Calculated properties

DFT-r2SCAN run on P on Ge's site near the interface of GeO2 on Ge(001), 3.6 Å into the Ge from interface 1 (remark: one site in one model; shallow levels aren't counted) finished: stable charge across the gap of Ge = 1 e